Crystal  Case  Functional  Remark  Fermi energy EF above the conduction-band minimum (CBM) [eV]
Sb-doped Si (Fd-3m, 3.12 at.% substitutional Sb, 1.5×10²¹ cm⁻³)  neutral dopants in a periodic supercell, undoped r2SCAN lattice parameters, without SOC  LAK on r2SCAN geometries  not checked against measurements  0.352
GaAs (space group F-43m) doped with 8.1×10²⁰ cm⁻³ S occupying 3.7% of the As sublattice  neutral dopants in a periodic supercell, undoped r2SCAN lattice parameters, without SOC  HSE06 on r2SCAN geometries  not checked against measurements; the Fermi level is uncertain; the sampled k-points may miss some valleys  0.951